Simulation summary

According to r2SCAN, GaPd₂Sc [Fm3̄m, No. 225] has an E_form of -0.90 eV atom⁻¹. According to MACE-MPA-0 (machine-learned potential), Pt₉Pd₃Sc₂Mg₂ [I4/mmm, No. 139] has an E_form of -0.80 eV atom⁻¹. At the r2SCAN+rVV10 level, Nb2Cr3C2 [C2/m] shows an E_form of -0.16 eV atom⁻¹. At the HSE06 level, Zr2Sn [I4/mmm] (remark: doubtful: it includes the strain energy of another functional's geometry) shows an E_form of -0.50 eV atom⁻¹. At the OFR2 level, Ba3Sr3TiO8 [C2/m] (remark: doubtful: it includes the strain energy of another functional's geometry) shows an E_form of -2.82 eV atom⁻¹. At the HSE06 level, W₃Nb₃Ta₄ [Amm2, No. 38] shows an E_form of -0.04 eV atom⁻¹. At the SOGGA level, Ag₂RhSr₄ [C2/m, No. 12] (remark: doubtful: it includes the strain energy of another functional's geometry) shows an E_form of -0.09 eV atom⁻¹. According to HSE06, MoW₃S₄Te₄ [Cm, No. 8] (remark: doubtful: it includes the strain energy of another functional's geometry) has an E_form of -0.53 eV atom⁻¹. According to HSE06, Nb2Ni [I4/mcm] (remark: doubtful: it includes the strain energy of another functional's geometry) has an E_form of -0.12 eV atom⁻¹. At the PET-MAD-S 1.6+D3(BJ) (machine-learned potential) level, SnInCuTe₃Se [P1, No. 1] shows an E_form of -0.32 eV atom⁻¹. At the MS-PBEl level, V3Al [Fm-3m] (remark: doubtful: it includes the strain energy of another functional's geometry) shows an E_form of -0.12 eV atom⁻¹. According to r2SCAN+rVV10, Bi₂BaO₆ [P3̄1m, No. 162] has an E_form of -1.55 eV atom⁻¹. At the r2SCAN+SOC level, HgCdMg₂Se₄ [P3m1, No. 156] (remark: doubtful: it includes the strain energy of another functional's geometry) shows an E_form of -0.99 eV atom⁻¹. At the SG4 level, BiSnAg₂Au₂ [I4mm, No. 107] (remark: doubtful: it includes the strain energy of another functional's geometry) shows an E_form of -0.08 eV atom⁻¹. According to r2SCAN, Sc₂SiTe [R3̄m, No. 166] has an E_form of -1.09 eV atom⁻¹. At the optB88-vdW level, Sn₃Ni₁₀ [P6₃/m, No. 176] (remark: doubtful: it includes the strain energy of another functional's geometry) shows an E_form of -0.11 eV atom⁻¹.